Computed values

HSE06 on r2SCAN+rVV10 geometries run on (Zn, Hf)-codoped w-Al0.75Sc0.25N with Zn on 2.08% and Hf on 2.08% of cation sites, fully relaxed, one Al34Sc12HfZnN48 SQS, lowest unconstrained polarization switching pathway found for 48 f.u. (remark: not checked against measurements) finished: ferroelectric switching barrier = 66.7 meV per formula unit
HSE06 on r2SCAN+rVV10 geometries run on polar orthorhombic (Pca21) Hf0.5Zr0.5O2 with Lu on 6.25% of the cation sites and compensating vacancies on 1.56% of the O sites, Hf15Zr15Lu2O63 SQS (one configuration), (001) film strained biaxially by -2%, collective polarization reversal, anions crossing the cation planes, Pbcm-mediated (remark: not checked against measurements) finished: ferroelectric switching barrier = 158.6 meV per formula unit
DFT (LDA) run on polar o-phase Hf0.5Zr0.5O2 (Pca2_1) doped with La on 6.25% of cation sites, with 1.56% of the O sites vacant for charge compensation and a further 3.12% vacant uncompensated, unstressed, one Hf15Zr15La2O61 SQS, uniform polarization inversion, SA-type oxygen displacement across the cation planes, Pbcm structure on the path (remark: not checked against measurements) finished: ferroelectric switching barrier = 119.5 meV per formula unit, E_reversed − E_initial (dopants fixed in place) = 9.2 meV per formula unit, ferroelectric polarization P_s along c, half of the total reversal 2P_s = 63.2 μC cm⁻²
r2SCAN+rVV10 run on polar orthorhombic (Pca21) Hf0.5Zr0.5O2 with Sr on 3.12% of the cation sites and compensating vacancies on 1.56% of the O sites, (001) film at -3% biaxial strain, one quasi-random Zr16Hf15SrO63 cell, uniform polarization reversal with oxygen crossing the cation planes, through Pbcm (remark: not checked against measurements) finished: ferroelectric switching barrier = 111.4 meV per formula unit, E_reversed − E_initial (dopants fixed in place) = 0.7 meV per formula unit, ferroelectric polarization P_s along c, half of the total reversal 2P_s = 62.9 μC cm⁻²
HSE06 on r2SCAN+rVV10 geometries run on Mg-doped wurtzite BeO with Mg on 8.33% of cation sites, fully relaxed, one Be44Mg4O48 SQS, lowest unconstrained polarization switching pathway found for 48 f.u. (remark: not checked against measurements) finished: ferroelectric switching barrier = 40.9 meV per formula unit
HSE06 on r2SCAN+rVV10 geometries run on polar Pca2₁ HfO2 with cation-site fractions of 3.12% Mg and 3.12% W, stress-free, single Hf30MgWO64 special quasirandom structure, collective polarization reversal through the nonpolar tetragonal intermediate (remark: not checked against measurements; the tetragonal structure is no minimum here, so the path may pass by others) finished: ferroelectric switching barrier = 67.9 meV per formula unit
DFT-r2SCAN run on polar orthorhombic (Pca21) ZrO2 with Lu on 6.25% of the cation sites and compensating vacancies on 1.56% of the O sites, ε = -2% (biaxial), (111) film, Zr30Lu2O63 SQS supercell, uniform P reversal, spacer and polar layers trading places (remark: not checked against measurements) finished: ferroelectric switching barrier = 32.2 meV per formula unit, E_reversed − E_initial (dopants fixed in place) = 17.3 meV per formula unit, ferroelectric polarization P_s along c, half of the total reversal 2P_s = 51.2 μC cm⁻²
DFT-PBEsol run on Sn-substituted Pca2₁ Hf0.5Zr0.5O2, 6.25% of cation sites, (001) film, -2% biaxial strain, one Hf15Zr15Sn2O64 SQS, lowest-barrier unconstrained switching path found, 32 f.u. (remark: not checked against measurements; the path passes a structure below both polar states) finished: ferroelectric switching barrier = 29.0 meV per formula unit
DFT (LDA) run on wurtzite GaN with Mg on 12.5% of the cation sites and Sn on 12.5% of the cation sites, stress-free, one quasi-random Ga36Mg6Sn6N48 cell, lowest unconstrained path found for polarization reversal in 48 formula units (remark: not checked against measurements) finished: ferroelectric switching barrier = 100.0 meV per formula unit
r2SCAN+rVV10 run on polar orthorhombic (Pca21) HfO2 with Sc on 12.5% of the cation sites and compensating vacancies on 3.12% of the O sites, ε = 0% (biaxial), (001) film, Hf28Sc4O62 SQS supercell, uniform P reversal, spacer and polar layers trading places (remark: not checked against measurements) finished: ferroelectric switching barrier = 60.2 meV per formula unit, E_reversed − E_initial (dopants fixed in place) = 29.1 meV per formula unit, ferroelectric polarization P_s along c, half of the total reversal 2P_s = 45.1 μC cm⁻²
DFT-PBEsol run on (Ca, Zr)-codoped w-GaN with Ca on 16.7% and Zr on 16.7% of cation sites, (0001) film, +2% biaxial strain, one Ga32Ca8Zr8N48 SQS, lowest-barrier unconstrained switching path found, 48 f.u. (remark: not checked against measurements) finished: ferroelectric switching barrier = 66.7 meV per formula unit
HSE06 on r2SCAN+rVV10 geometries run on polar orthorhombic (Pca21) Hf0.5Zr0.5O2 with Ba on 3.12% of the cation sites and compensating vacancies on 1.56% of the O sites, (111) film at +3% biaxial strain, one quasi-random Zr16Hf15BaO63 cell, uniform polarization reversal with the polar and spacer layers swapping roles (remark: not checked against measurements; may be too low, as this method's own top may lie elsewhere) finished: ferroelectric switching barrier = 19.7 meV per formula unit
HSE06 on r2SCAN+rVV10 geometries run on Mg-substituted wurtzite AlN, 18.8% on cation sites, with 6.25% of N sites vacant to compensate, zero external stress, single Al39Mg9N45 SQS cell, concerted ferroelectric switching via layered hexagonal geometry (remark: not checked against measurements) finished: ferroelectric switching barrier = 101.1 meV per formula unit
DFT (LDA) run on polar orthorhombic (Pca21) HfO2 with Gd on 6.25% of the cation sites and compensating vacancies on 1.56% of the O sites, ε = -2% (biaxial), (111) film, Hf30Gd2O63 SQS supercell, uniform P reversal, spacer and polar layers trading places (remark: not checked against measurements) finished: ferroelectric switching barrier = 54.5 meV per formula unit, E_reversed − E_initial (dopants fixed in place) = 20.7 meV per formula unit, ferroelectric polarization P_s along c, half of the total reversal 2P_s = 55.6 μC cm⁻²
HSE06 on r2SCAN+rVV10 geometries run on o-Hf0.5Zr0.5O2 (Pca2₁, polar) with 3.12% of O sites vacant and uncompensated, ε = +2% (biaxial), (111) film, Hf16Zr16O62 SQS supercell, uniform P reversal, spacer and polar layers trading places (remark: not checked against measurements; may be too low, as this method's own top may lie elsewhere; another path to the same state is lower) finished: ferroelectric switching barrier = 56.1 meV per formula unit
HSE06 on r2SCAN+rVV10 geometries run on (Ga, Y)-codoped w-AlN with Ga on 16.7% and Y on 16.7% of cation sites, fully relaxed, one Al32Ga8Y8N48 SQS, lowest unconstrained polarization switching pathway found for 48 f.u. (remark: not checked against measurements) finished: ferroelectric switching barrier = 65.6 meV per formula unit